{"formula": "Nb1 O7 Sb3", "sg": "C222_1", "xc": "mBEEF", "theoretical minimum direct energy gap [eV]": 1.528}